Q: What does r2SCAN+rVV10 give for Bi5Se8 (F-43m, cubic)?
A: The ΔHf is -0.3 eV/atom.

Task: estimate the r2SCAN result for PtVB5P6O26 (Pnc2, orthorhombic).
Answer: ΔHf -2.3 eV/atom

Task: estimate the r2SCAN result for Cd2Si3Se7S (Cm, monoclinic).
Answer: modulus of rigidity 8 GPa and tensile modulus 22 GPa

Task: estimate the r2SCAN+rVV10 result for TlHg3Cd3GeAs3S12 (R3).
Answer: ΔHf -0.4 eV/atom

Q: What does r2SCAN give for Zr2TiN4 (Pnma, orthorhombic)?
A: The ΔHf is -1.7 eV/atom.

Q: What does r2SCAN+rVV10, without spin-orbit coupling, over all directions give for HfS3 (P21/m, monoclinic)?
A: The conduction-band effective mass is 0.66 m0.

Task: estimate the phonons at Γ and the response to a field (r2SCAN+rVV10) result for ordered Sn0.5Ge0.5S (P21/c, monoclinic) (temperature: 600, carriers: electrons, doping: 19).
Answer: relative permittivity εr (static, AMSET input) 24.9 and effective POP energy 30 meV

Q: What does ensemble Monte Carlo (on r2SCAN's valleys corrected by HSE06) give for Ga2Se5 (C2, monoclinic) (bands: hse06, direction: fastest, kelvin: 300, field: 100, length: 50)?
A: The electron v_avg from x = 0 to 50 nm under an applied field of 100 kV/cm is 0.74 10⁷ cm/s and the electron drift mobility in the field direction from Monte Carlo simulation is 98 cm²/Vs.